Simulation summary

Task: estimate the PBEsol result for hexagonal KBeSb (#187).
Answer: elastic modulus C13 6.34 GPa, elastic modulus C33 48.33 GPa, elastic modulus C44 14.00 GPa, Hill-averaged Poisson ratio 0.208, aggregate compressional wave velocity V_P 4.360 km/s and transverse elastic wave velocity in the polycrystal 2.647 km/s

Q: What does LDA give for tetragonal Y2SiS (#123)?
A: The elastic modulus C13 is 22.76 GPa, the elastic modulus C33 is 235.2 GPa, the elastic modulus C44 is 42.61 GPa, the Hill-averaged Poisson ratio is 0.245, the aggregate compressional wave velocity V_P is 6.006 km/s and the transverse elastic wave velocity in the polycrystal is 3.492 km/s.

Q: What does HSE06 give for BaPdLiGa (R3m)?
A: The elastic modulus C13 is 19.06 GPa, the elastic modulus C33 is 53.76 GPa, the elastic modulus C44 is 6.84 GPa, the Hill-averaged Poisson ratio is 0.355, the aggregate compressional wave velocity V_P is 3.256 km/s and the transverse elastic wave velocity in the polycrystal is 1.543 km/s.

Q: What does r2SCAN give for hexagonal HfAl2 (#191)?
A: The elastic modulus C13 is 77.39 GPa, the elastic modulus C33 is 198.0 GPa, the elastic modulus C44 is 91.40 GPa, the Hill-averaged Poisson ratio is 0.249, the aggregate compressional wave velocity V_P is 5.421 km/s and the transverse elastic wave velocity in the polycrystal is 3.133 km/s.

Task: estimate the optB88-vdW result for rhombohedral CdSrICl3 (#160).
Answer: elastic modulus C13 15.09 GPa, elastic modulus C33 21.81 GPa, elastic modulus C44 7.21 GPa, Hill-averaged Poisson ratio 0.351, aggregate compressional wave velocity V_P 2.800 km/s and transverse elastic wave velocity in the polycrystal 1.341 km/s

Task: estimate the PBEsol result for tetragonal VZnAl2 (#119).
Answer: elastic modulus C13 64.30 GPa, elastic modulus C33 237.3 GPa, elastic modulus C44 98.70 GPa, Hill-averaged Poisson ratio 0.226, aggregate compressional wave velocity V_P 6.906 km/s and transverse elastic wave velocity in the polycrystal 4.111 km/s

Task: estimate the HSE06 result for tetragonal CsKRb2Mg4P4 (#107).
Answer: elastic modulus C13 14.01 GPa, elastic modulus C33 25.75 GPa, elastic modulus C44 14.06 GPa, Hill-averaged Poisson ratio 0.196, aggregate compressional wave velocity V_P 4.166 km/s and transverse elastic wave velocity in the polycrystal 2.561 km/s

Task: estimate the PBEsol result for hexagonal Rb2Zn2PAs (#187).
Answer: elastic modulus C13 9.92 GPa, elastic modulus C33 50.88 GPa, elastic modulus C44 16.10 GPa, Hill-averaged Poisson ratio 0.220, aggregate compressional wave velocity V_P 4.088 km/s and transverse elastic wave velocity in the polycrystal 2.451 km/s